Simulation summary

HSE06+D3 predicts that orthorhombic nickel molybdenum sulfide (NiMo$_{17}$S$_{36}$) (No. 38) (spin polarisation off) has an E$_{f}$ of -0.87 eV atom⁻¹.
r2SCAN predicts that orthorhombic magnesium platinum boride (Mg$_{3}$Pt$_{5}$B) (No. 26) has an E$_{f}$ of -0.72 eV atom⁻¹.
r2SCAN+rVV10 gives NaBiTiO4 (Pca21) a cell volume per atom of 13.1 Å³/atom.
r2SCAN gives trigonal titanium platinum boride (Ti$_{4}$Pt$_{2}$B$_{9}$) (No. 156) a calculated band gap E$_{g}$ of 0.00 eV.
r2SCAN gives monoclinic gadolinium copper oxide (GdCu$_{2}$O$_{4}$) (No. 15) a highest magnetic moment on any atom of 6.89 μ_B, a net magnetization of 0.00 T and an E(lowest non-FM order) − E(FM) of -2 meV per magnetic atom.
HSE06 gives monoclinic silver gold aluminum oxide (AgAuAl$_{2}$O$_{4}$) (No. 10) a calculated band gap E$_{g}$ of 2.04 eV.
r2SCAN gives tetragonal intermetallic Co$_{5}$Al$_{3}$ (No. 139) a volumetric mass density of 6.82 g/cm3, a formation energy ΔE$_{cp}$ relative to the most competing phases of 28 meV/atom, an energy of cohesion of 4.68 eV atom⁻¹ and a Fermi-level density of states of 0.20 per eV per atom.
r2SCAN gives the (112) surface of Ba4P2S (I-42d) a surface energy σ of 0.55 J m-2.
r2SCAN gives tetragonal LiBaSr$_{2}$CuSc$_{2}$O$_{5}$Te$_{2}$ (No. 119) a volumetric mass density of 5.40 g/cm3, a formation energy ΔE$_{cp}$ relative to the most competing phases of 39 meV/atom and an energy of cohesion of 5.40 eV atom⁻¹.
r2SCAN+rVV10 gives Ni2SbTe2 (P63/mmc) an interlayer sliding barrier of 5.18 meV/Å² and an energy barrier for interlayer sliding at the more resistant gap if two exist of 5.18 meV/Å².
r2SCAN+rVV10 predicts that tetragonal Ca$_{3}$Cu$_{2}$O$_{4}$Cl$_{2}$ (No. 139) has an average surface energy of the equilibrium crystal shape of 0.52 J m-2, a Wulff area fraction of the main facet family of 68 %, an equilibrium morphology flatness of 4.2, an equilibrium crystal shape (ECS) elongation of 1, a sphericity of the Wulff shape of 0.66 and a formation energy E$_{f}$ of 5 nm NPs of -2.206 eV atom⁻¹.
r2SCAN+rVV10 gives a (110)-oriented surface of cubic lead tin telluride (Pb$_{7}$SnTe$_{8}$) (No. 225) a surface energy σ of 0.42 J m-2.
r2SCAN+U gives orthorhombic cobalt scandium oxide (CoSc$_{2}$O$_{4}$) (No. 62) a highest magnetic moment on any atom of 2.61 μ_B, a net magnetization of 0.00 T and an E(lowest non-FM order) − E(FM) of -1 meV per magnetic atom.
r2SCAN+U, scaled to measurement predicts that monoclinic Ca$_{2}$ZnAlO$_{3}$(PO$_{4}$) (No. 4) has a photoluminescence (PL) emission energy of divalent manganese from r2SCAN with a Hubbard U correction of 2.24 eV.
r2SCAN+rVV10 predicts that an orthorhombic MgAl$_{4}$As$_{4}$Te(100) slab (No. 36) has a surface energy σ of 0.73 J m-2.
r2SCAN gives a (010)-oriented surface of orthorhombic manganese iron boride (MnFe$_{2}$B$_{3}$) (No. 63) (slab: large) a H adsorption energy (r2SCAN) of -0.11 eV.